Simulation summary

crystal, symmetry, case, theory, result
Sc2Ru3Ni, "R-3m, #166", "manganese at the scandium position (MnSc), site fraction 1/8", r2SCAN+rVV10, substitutional energy 1.50 eV
Au3SnSb2, I4/mmm, -, GGA-PBEsol, bulk modulus 91 GPa
InAl4P5, "I-4, #82", -, PET-OMat-S (machine-learned potential), bulk modulus 77 GPa
Hf2TiS5Se, Cm, "sheet, 3 layers", HSE06+D3, cleavage energy E_cl 0.27 J/m²